{"compound": "InAl5P3Sb3", "space_group": "P3m1", "system": "P(Al)^{0} defect (site 4 of 5), 48-atom host supercell, chemical potentials taken from the elemental phases", "method": "PET-OMat-S (machine-learned potential)", "formation energy [eV]": 1.71}
{"compound": "Ni2Cu4Al(11-20) surface", "space_group": "R3m", "system": "3.8 Å thick layer", "method": "r2SCAN", "work function [eV]": 4.42}
{"compound": "KNaGe2As2", "space_group": "P3m1", "method": "PBEsol", "hole mass (harmonic mean over directions) [m_e]": 0.272, "shear modulus (Hill average) [GPa]": 22.67, "Young's modulus (Hill average) [GPa]": 56.13, "elastic constant C11 [GPa]": 80.35, "elastic constant C12 [GPa]": 20.81}
{"compound": "InGa3N2As2", "space_group": "R3m", "system": "(11-20) surface, 5.4 Å film", "method": "r2SCAN", "calculated band gap [eV]": 0.62}
{"compound": "Sc3MoN4(110) surface", "space_group": "P2/c", "system": "7.9 Å thick layer", "method": "PET-OMAD-S (machine-learned potential)", "surface energy [J/m²]": 2.12}
{"compound": "MoIr2(001) surface", "space_group": "Cmcm", "system": "10.9 Å thick layer", "method": "PBEsol", "work function [eV]": 5.12}
{"compound": "PdNi7", "space_group": "P4/mmm", "system": "Cu substituting for Ni (site 2 of 4), 14.3% Cu", "method": "PBEsol", "density of states within about 0.4 eV of the Fermi level [states/eV per atom]": 1.455, "spin polarisation near the Fermi level [%]": -55.36, "net spin moment of the cell [μB]": 3.671, "largest spin moment on one atom [μB]": 0.684}
{"compound": "SrIrIn2Ga2", "space_group": "Pmma", "system": "(001) surface, 14.5 Å film", "method": "HSE06", "calculated band gap [eV]": 0.00}
{"compound": "PbMn2Br6", "space_group": "C2/m", "system": "nanosheet, 1-layer", "method": "TASK", "calculated band gap [eV]": 4.26}
{"compound": "neptunium dioxide (NpO2)", "space_group": "Fm-3m", "method": "MACE-MPA-0 (machine-learned potential)", "formation energy [eV per atom]": -3.32, "measured": "formation enthalpy = -1074 kJ/mol (fluorite, 298 K, combustion calorimetry)"}
{"compound": "ScCu3Ga2", "space_group": "P63/mmc", "system": "Mn substituting for Sc, 1 in 6", "method": "r2SCAN+rVV10", "density of states within about 0.4 eV of the Fermi level [states/eV per atom]": 0.354, "spin polarisation near the Fermi level [%]": -0.47, "net spin moment of the cell [μB]": 4.018, "largest spin moment on one atom [μB]": 4.161}
{"compound": "HfGaAl", "space_group": "P4/nmm", "method": "r2SCAN+D3(BJ)-ATM", "formation energy [eV per atom]": -0.46}
{"compound": "Cs2PtI2Br2", "space_group": "Pmm2", "method": "PET-OMat-S (machine-learned potential)", "shear modulus (Hill average) [GPa]": 4.26, "Young's modulus (Hill average) [GPa]": 10.64, "highest zone-centre vibration of the computed cell [cm⁻¹]": 197.7, "Poisson's ratio (Hill average)": 0.251, "longitudinal speed of sound in a polycrystal [km/s]": 1.743, "transverse speed of sound in a polycrystal [km/s]": 1.006}
{"compound": "Be2SnSiAs4", "space_group": "I-4", "method": "PET-OMat-S (machine-learned potential)", "formation energy [eV per atom]": -0.19}
{"compound": "MoPt6Pd", "space_group": "P4/mmm", "method": "r2SCAN", "calculated band gap [eV]": 0.00}
{"compound": "Cu4Al", "space_group": "P-3m1", "method": "r2SCAN", "lattice constant a [Å]": 2.623, "lattice constant c [Å]": 20.39, "density [g/cm³]": 7.681, "mean distance to the nearest neighbour [Å]": 2.536, "shortest distance between two atoms [Å]": 2.527}